DFT results

According to MS-B86bl, the (100) facet of Cu2PtCo (I4/mmm) (7.3 Å slab) has a computed band gap of 0.00 eV.
At the hybrid DFT (HSE06) level, the (100) surface of BaAgSeF (P4/nmm) (4.3 Å film) shows a computed band gap of 2.09 eV.
At the hybrid DFT (HSE06) level, a (001) film of In2HfO5 (about 11 Å thick (on the ordered crystal's own axes)) shows a computed band gap of 3.60 eV.
At the DFT-PBEsol level, a (100)-cut slab of Hf3Si (around 11 angstroms thick, outermost hafnium swapped out for manganese) shows a computed band gap of 0.00 eV.
According to PBEsol+DMFT, CoNiCu (P4mm) has a computed band gap of 0.00 eV.
According to hybrid DFT (HSE06), BiRuAs (P21/c) has a computed band gap of 0.00 eV.
At the hybrid DFT (HSE06) level, Co2TaTi (P4/mmm) shows a computed band gap of 0.00 eV.
At the hybrid DFT (HSE06) level, the (010) facet of Cu4Ca3Si2 (C2/m) (4.0 Å slab) shows a computed band gap of 0.00 eV.
At the DFT-PBEsol level, Pd4PtMg (Cmmm) shows a computed band gap of 0.00 eV.
According to hybrid DFT (HSE06), the (10-11) facet of SnCa3 (P63/m) (12.4 Å slab) has a computed band gap of 0.00 eV.
According to DFT (LDA), the (010) facet of ordered In0.5Al0.5P0.5As0.5 (Pmm2) (10.2 Å slab) has a computed band gap of 0.78 eV.
According to vdW-DF3-opt1, the (010) surface of Cd2SeTe (Pmc21) (7.7 Å film) has a computed band gap of 0.98 eV.
At the r2SCAN+SOC level, RhIrGe4 (I41/amd) shows a computed band gap of 0.00 eV.
According to hybrid DFT (HSE06), ZnMg2N2 (I4/mmm) has a computed band gap of 1.34 eV.
At the DFT-PBEsol level, the (010) facet of GaCd2CuS4 (Cm) (5.8 Å slab) shows a computed band gap of 0.80 eV.
According to hybrid DFT (HSE06), the (100) facet of InAgKCl6 (C2) (10.4 Å slab) has a computed band gap of 0.00 eV.
According to hybrid DFT (HSE06), ordered PbS0.2Te0.8 (C2/m) has a computed band gap of 1.07 eV.
At the DFT-PBEsol level, the (100) surface of BaPd2Al5 (Immm) (10.4 Å film) shows a computed band gap of 0.00 eV.
At the hybrid DFT (HSE06) level, the (11-20) facet of AgAsO3 (R-3) (9.8 Å slab) shows a computed band gap of 2.60 eV.
At the hybrid DFT (HSE06) level, M'-type TaLuO4 shows a computed band gap of 5.68 eV.
According to GW (G0W0@PBEsol), the (11-20) surface of RbNaPb2As2 (P3m1) (6.4 Å film) has a computed band gap of 1.26 eV.
At the HISS level, the (11-20) surface of Pb2SnSSe2 (P-3m1) (8.5 Å film) shows a computed band gap of 1.52 eV.
Measurements on RbSb (P212121) find a band gap of 0.88 eV. According to hybrid DFT (HSE06), RbSb (P212121) has a computed band gap of 1.09 eV.
At the r2SCAN+SOC level, the (10-10) facet of Pd2LaMgGe2 (P-3m1) (11.2 Å slab) shows a computed band gap of 0.00 eV.